Simulation summary

According to vdW-DF-cx, a Mn dopant on an Ir site (Mn$_{Ir}$) in Ir3 V1 (Pm$\bar{3}$m) (sublattice concentration 1/24) has an electronic density of states near the Fermi level (within about 0.4 eV) of 0.654 states/eV per atom, a spin polarisation near the Fermi level of -6.04 %, a net spin magnetization integrated over the cell of 1.452 Bohr magnetons and a largest on-site spin moment of 1.764 Bohr magnetons. At the LDA level, a (100) surface slab of Co1 Sn2 (approximately 13 Å thick, with Sc on the outermost Sn sites) shows an electronic density of states near the Fermi level (within about 0.2 eV) of 0.582 states/eV per atom. At the r2SCAN level, C substituting for N (site 4 of 4) in ZrTi2N3 (P-3m1) (1 in 24) shows a substitution energy E$_{sub}$ of 1.73 eV. At the r2SCAN level, Ba1 Mg2 O8 P2 (P$\bar{3}$) shows an electron effective mass of 0.53 m0. At the PBEsol+DMFT level, the (11$\bar{2}$0) surface of Pd1 Sb1 Sr1 (P$\bar{6}$m2) (11.3-Å-thick slab) shows a largest long-lived d-shell local moment in the paramagnetic state of 0.016 Bohr magnetons, a maximum short-time (τ = 0) d-shell moment of 0.597 Bohr magnetons and a quasiparticle mass enhancement of 1.005. According to HSEsol, an As dopant on a S site (As$_{S}$) (next to 1 Mo and 2 Nb) in a sheet of Mo1 Nb1 S2 Se2 (sublattice concentration 1/12) (remark: doubtful) has a work function of 5.71 eV. At the r²SCAN+rVV10 level, a vanadium dopant on a Ga site (site 2 of 2) in 3R-GaSe (doped with 25% vanadium) shows an a-axis lattice constant of 3.793 Å, a cell length c of 23.84 Å, an average distance from the dopant site to its 4 nearest neighbors of 2.457 Å and a relative change in volume per atom of 0.903 %. At the HSE06 level, P substituting for N in Mg2SnSiN4 (I-42m) (12.5% P) shows an a-axis lattice constant of 4.631 Å, a cell length c of 9.742 Å, a mean dopant–nearest-neighbour distance of 2.151 Å and a relative change in volume per atom of 8.797 %. At the EAM (force field) level, TiNi5Cu2 (I4/mmm) (remark: without LO-TO splitting) shows a highest Γ-point phonon frequency of 338 cm^-1. According to r2SCAN, a Zn dopant on a Ga site (Zn$_{Ga}$) in Ga1 Pt4 Sn1 (P4/mmm) (sublattice concentration 1/4) has an electronic density of states near the Fermi level (within about 0.4 eV) of 0.332 states/eV per atom. At the r²SCAN+D3(BJ) level, a two-dimensional (2D) nanosheet of As1 S1 Si1 (P$\bar{1}$) (number of layers: 4) shows a calculated energy band gap of 1.59 eV. At the PET-OMat-S (machine-learned potential) level, V6WO12 (R-3) (remark: without LO-TO splitting) shows a highest Γ-point phonon frequency of 785 cm^-1. According to r²SCAN+D3(BJ), a two-dimensional (2D) nanosheet of F1 Ga1 S1 (Pnnm) (number of layers: 4) has an electron effective mass of 0.32 m0. According to PBEsol+DMFT, a neutral S vacancy (site 1 of 4) in TiSnS4 (P-3m1) (36-atom cell) has a largest long-lived d-shell local moment in the paramagnetic state of 0.333 Bohr magnetons and a maximum short-time (τ = 0) d-shell moment of 1.464 Bohr magnetons. At the PBEsol level, a Sn dopant on a Sb site (Sn$_{Sb}$) in ordered In$_{0.8}$Ga$_{0.2}$P$_{0.6}$Sb$_{0.4}$ (F222) (sublattice concentration 1/6) shows a substitution energy E$_{sub}$ of 0.62 eV. At the r2SCAN level, the (1 1 0) surface of Ag1 Sc1 Zn2 (Fm$\bar{3}$m) (13.5-Å-thick slab) shows a specific surface energy of 1.28 J m-2. According to HSE06, the (1 0 0) surface of Cu2 Sc2 Sn1 (P4/mbm) (10.6-Å-thick slab) has a calculated energy band gap of 0.00 eV. At the MS0 level, Pt4InP (P4/mmm) shows an electronic density of states near the Fermi level (within about 0.4 eV) of 0.323 states/eV per atom. According to HSE12, a neutral Cd vacancy (site 4 of 5) in Cd5ZnS4Se2 (Cm) (24-atom cell) has a calculated largest eigenvalue gap in the neighborhood of the Fermi level of 1.706 eV, a calculated energy separation between the highest filled and lowest empty states of 0.000 eV and a largest on-site spin moment of 0.354 Bohr magnetons. According to MS0, Sn7 Y3 (Cmmm) (remark: doubtful: it includes the strain energy of another functional's geometry) has a ΔE$_f$ of -0.65 eV/atom. At the v2-sregTM level, a neutral Cr vacancy in CrAl (Imma) (36-atom cell) (remark: doubtful) shows an electronic density of states near the Fermi level (within about 0.4 eV) of 0.609 states/eV per atom, a spin polarisation near the Fermi level of -6.13 %, a net spin magnetization integrated over the cell of 1.012 Bohr magnetons and a largest on-site spin moment of 1.823 Bohr magnetons. At the PET-OMat-S (machine-learned potential) level, Al3 B1 Ir6 Y2 (P$\bar{6}$m2) shows an atomic volume of 16.3 Å^3/atom. According to PET-MAD-S 1.6 (machine-learned potential), H1 K1 Na1 P1 (P3m1) has an elastic stiffness constant C$_{44}$ of 6.07 GPa, a ν$_{VRH}$ of 0.254, an isotropic aggregate V$_P$ of 4.559 km s⁻¹, a transverse wave speed c$_T$ in a polycrystalline solid of 2.616 km s⁻¹ and a Debye temperature (elastic) of 305.8 K. According to HSE06, a (010) surface slab of Au1 Pd6 Zn2 (thickness ≈ 11 Å, indexed as {001} in the underlying tetragonal cell, Ni substituted for the outermost Pd) has a net magnetic moment μ of 0.33 μB/atom.